Simulation summary

Crystal  Symmetry  Case  Method  Result
SiTeO₄  Cmmm, #65  in the unit cell of GeTeO₄  GGA-PBEsol  mean distance to the nearest neighbour 1.919 Å; mean distance from the Si site to its 6 nearest neighbours 1.894 Å
Ga₃As₂Sb  P3m1, #156  (0001) biaxial strain, ε∥ = +2%, ε⊥ = 0  GGA-PBE  mean distance to the nearest neighbour 2.541 Å; shortest distance from Sb to its first shell of neighbours 2.650 Å; longest distance from Sb to its first shell of neighbours 2.710 Å
Zr5CuPb3  P63/mcm  +1% biaxial strain in the (0001) plane, other dimensions held  GGA-PBE  mean distance to the nearest neighbour 2.882 Å; shortest distance from Cu to its first shell of neighbours 2.726 Å; longest distance from Cu to its first shell of neighbours 2.978 Å
Y₂HfZrO₇  Cm, #8  in the unit cell of Y₂HfTiO₇  GGA-PBE  mean distance to the nearest neighbour 2.041 Å; mean distance from the Zr site to its 5 nearest neighbours 2.030 Å
GeSb2Te4  -  sheet, +3% biaxial strain in its plane  GGA-PBEsol  mean distance to the nearest neighbour 2.981 Å; height between the outermost atoms 10.64 Å; shortest distance from Ge to its first shell of neighbours 2.839 Å; longest distance from Ge to its first shell of neighbours 2.839 Å
ordered Hg₀.₅Zn₀.₅S  P3m1, #156  (112̄0) biaxial strain, ε∥ = +3%, ε⊥ = 0  r²SCAN  mean distance to the nearest neighbour 2.460 Å; shortest distance from Hg to its first shell of neighbours 2.573 Å; longest distance from Hg to its first shell of neighbours 2.595 Å
ordered FeGe₀.₂₅Si₀.₇₅  R3, #146  (0001) biaxial strain, ε∥ = +3%, ε⊥ = 0  GGA-PBEsol  mean distance to the nearest neighbour 2.310 Å; shortest distance from Ge to its first shell of neighbours 2.315 Å; longest distance from Ge to its first shell of neighbours 2.848 Å
ordered Sn₀.₇₅Ge₀.₂₅O₂  C2/m, #12  -4.5% strain along the [100] axis, no transverse cell relaxation  GGA-PBE  mean distance to the nearest neighbour 1.964 Å; shortest distance from Sn to its first shell of neighbours 2.017 Å; longest distance from Sn to its first shell of neighbours 2.095 Å
rutile-type SiO₂  -  +2.4% [100]/[001] shear strain  LDA  mean distance to the nearest neighbour 1.749 Å; shortest distance from O to its first shell of neighbours 1.749 Å; longest distance from O to its first shell of neighbours 1.798 Å
GeSnSe4  -  sheet  LDA  mean distance to the nearest neighbour 2.576 Å; height between the outermost atoms 3.114 Å; lattice constant a 3.662 Å; lattice constant b 6.355 Å; mean distance from the Ge site to its 6 nearest neighbours 2.564 Å
NiCuAl3  P3m1  +3.6% shear strain between [1-100] and [0001]  GGA-PBEsol  mean distance to the nearest neighbour 2.424 Å; shortest distance from Cu to its first shell of neighbours 2.445 Å; longest distance from Cu to its first shell of neighbours 2.786 Å
ordered Ge₀.₅Si₀.₅O₂  Cmmm, #65  in the unit cell of TiSiO₄  GGA-PBE  mean distance to the nearest neighbour 1.850 Å; mean distance from the Ge site to its 6 nearest neighbours 1.932 Å
Pb₂AsVO₆  Amm2, #38  in the unit cell of Pb₂SbVO₆  GGA-PBEsol  mean distance to the nearest neighbour 1.900 Å; mean distance from the As site to its 6 nearest neighbours 2.086 Å
SnCl₂  C2/m, #12  in the unit cell of VCl₂  rVV10  mean distance to the nearest neighbour 2.731 Å; mean distance from the Sn site to its 6 nearest neighbours 2.734 Å
MgBi₂  P6/mmm, #191  in the unit cell of AgBi₂  GGA-PBE  mean distance to the nearest neighbour 3.216 Å; mean distance from the Mg site to its 14 nearest neighbours 3.541 Å
ScB₂Sb₃  P6̄m2, #187  in the unit cell of AlB₂Sb₃  PBE+D3(BJ)  mean distance to the nearest neighbour 2.310 Å; mean distance from the Sc site to its first shell of neighbours 2.311 Å